DFT results

When O vacancy in Mg2ZnO3 in Cmc21 (site 4a at 0 0.33 0.89) is calculated with r2SCAN with HSE06 band edges (remark: further charges may be stable), the (2+/+) charge transition level above the VBM is 2.00 eV, the (2+/+) charge transition level below the CBM is 2.29 eV, the (+/0) charge transition level above the VBM is 2.27 eV and the (+/0) charge transition level below the CBM is 2.03 eV. When a vacancy on the sulfur sublattice in tin disulfide in No. 227 is calculated with HSE06 (remark: further charges may be stable), the (2+/0) charge transition level above the VBM is 1.61 eV and the (2+/0) charge transition level below the CBM is 0.46 eV. We ran r²SCAN on a vacancy on the oxygen sublattice neighboring a calcium-on-gallium substitution in beta-gallium oxide and found that its (3+/2+) charge transition level above the VBM is -0.45 eV, its (2+/+) charge transition level above the VBM is -0.24 eV and its (+/-) charge transition level above the VBM is 2.10 eV. We ran HSE06 on a silicon-on-boron substitution in chalcopyrite CuBS$_{2}$ and found that its (+/-) charge transition level above the VBM is 2.40 eV and its (+/-) charge transition level below the CBM is 0.37 eV. When the tungsten interstitial in zincblende gallium arsenide in No. 216 is calculated with DD-RSH-CAM, the (2+/+) charge transition level above the VBM is 0.54 eV, the (2+/+) charge transition level below the CBM is 0.98 eV, the (+/0) charge transition level above the VBM is 1.01 eV and the (+/0) charge transition level below the CBM is 0.51 eV. We ran HSE06 on the hydrogen interstitial in Ga$_{5}$P$_{3}$Se$_{3}$ in No. 25 and found that its (+/-) charge transition level above the VBM is 1.36 eV and its (+/-) charge transition level below the CBM is 0.23 eV. When a native vanadium interstitial in scheelite-type yttrium orthovanadate in No. 88 is calculated with HSE06 (remark: further charges may be stable), the (2+/0) charge transition level above the VBM is 2.44 eV, the (2+/0) charge transition level below the CBM is 1.96 eV, the (0/-) charge transition level above the VBM is 3.80 eV and the (0/-) charge transition level below the CBM is 0.60 eV. We ran HSE06 on Cl on O's site in In7GaO12 in C2/c (site 8f at 0.13 0.37 0.04) and found that its (+/0) charge transition level above the VBM is 2.63 eV and its (+/0) charge transition level below the CBM is 0.02 eV. When a native oxygen interstitial in gahnite (zinc aluminate) is calculated with HSE06 (remark: further charges may be stable), the (+/0) charge transition level above the VBM is 0.86 eV, the (+/0) charge transition level below the CBM is 5.12 eV, the (0/2-) charge transition level above the VBM is 4.20 eV and the (0/2-) charge transition level below the CBM is 1.78 eV. We ran HSE06 on an aluminum-on-magnesium substitution in ordered Mg$_{0.5}$Zn$_{0.5}$Se$_{0.5}$S$_{0.5}$ in No. 160 and found that its (+/0) charge transition level above the VBM is 2.98 eV and its (+/0) charge transition level below the CBM is 0.04 eV. We ran r2SCAN with HSE06 band edges on Sb vacancy in K2ZnSb(SH)S3 in P-1 (remark: further charges may be stable) and found that its (2+/+) charge transition level above the VBM is 0.04 eV, its (2+/+) charge transition level below the CBM is 3.65 eV, its (+/-) charge transition level above the VBM is 2.05 eV, its (+/-) charge transition level below the CBM is 1.64 eV, its (-/3-) charge transition level above the VBM is 2.10 eV and its (-/3-) charge transition level below the CBM is 1.59 eV. We ran r2SCAN with HSE06 band edges on a vacancy on the phosphorus sublattice in RhPSe in No. 198 (remark: further charges may be stable) and found that its (+/0) charge transition level above the VBM is 0.84 eV and its (+/0) charge transition level below the CBM is 1.00 eV. When a vacancy on the nitrogen sublattice in Li$_{2}$Mg$_{2}$P$_{3}$O$_{9}$N in No. 198 is calculated with r2SCAN with HSE06 band edges, the (-/2-) charge transition level above the VBM is 5.95 eV, the (-/2-) charge transition level below the CBM is 1.51 eV, the (2-/3-) charge transition level above the VBM is 6.05 eV and the (2-/3-) charge transition level below the CBM is 1.40 eV. We ran HSE06 on a chlorine-on-oxygen substitution in antiperovskite K$_{3}$OI and found that its (+/0) charge transition level above the VBM is 2.30 eV and its (+/0) charge transition level below the CBM is 0.08 eV. We ran HSE06 on a vacancy on the barium sublattice in Ba$_{2}$Mg(BO$_{3}$)$_{2}$ in No. 166 (remark: further charges may be stable) and found that its (-/2-) charge transition level above the VBM is 0.74 eV and its (-/2-) charge transition level below the CBM is 5.87 eV. We ran HSE06 on a barium antisite on the tin site in Ruddlesden–Popper Ba$_{3}$Sn$_{2}$O$_{7}$ (remark: further charges may be stable) and found that its (2+/+) charge transition level above the VBM is 1.12 eV, its (2+/+) charge transition level below the CBM is 2.42 eV, its (+/-) charge transition level above the VBM is 1.29 eV, its (+/-) charge transition level below the CBM is 2.25 eV, its (-/2-) charge transition level above the VBM is 1.68 eV and its (-/2-) charge transition level below the CBM is 1.86 eV.